Computed values

1. CdSnO2 (space group I-42d, tetragonal): MACE-MPA-0 (machine-learned potential) E_f -1.11 eV/atom